Calculated properties

Crystal & Symmetry & Case & Method & Surface energy per unit area [J m⁻²] \\
\hline
Ba(BF$_{4}$)F & P2$_{1}$ & (11-1) surface & r2SCAN meta-GGA & 0.3 \\
Cs$_{2}$AgScF$_{6}$ & Fm-3m & (111) surface & r2SCAN meta-GGA & 0.4 \\
Hf$_{2}$ZrNi$_{9}$ & P6$_{3}$/mmc & (10-10) surface, non-spin-polarized & r2SCAN meta-GGA & 2.3 \\
BiHg$_{3}$Se$_{4}$I & P6$_{3}$mc & (10-13) surface & r2SCAN meta-GGA & 0.2 \\